Crystal & Case & Theory & Remark & Result \\
\hline
Ti-substituted Hf0.5Zr0.5O2 with the tetragonal P42/nmc structure and an Ti cation fraction of 6.25% & clamped to the polar phase's (111) plane at +2% biaxial strain, in its own lowest orientation, one quasi-random Hf15Zr15Ti2O64 cell & r2SCAN+rVV10 & the tetragonal cell is distorted, and is tetragonal only on average & average AIM (Bader) charge of Ti 2.35 e; average AIM (Bader) charge of Hf 2.73 e; average AIM (Bader) charge of Zr 2.70 e; average AIM (Bader) charge of O -1.35 e \\
the gas-phase dissociative electron attachment e⁻ + LaCl3(NHMe2) → LaCl3⁻ + HNMe2 & - & r2SCAN-D4//ωB97X-D3(BJ) & not checked against measurements & thermodynamic energy threshold E_thr at 0 K -0.10 eV \\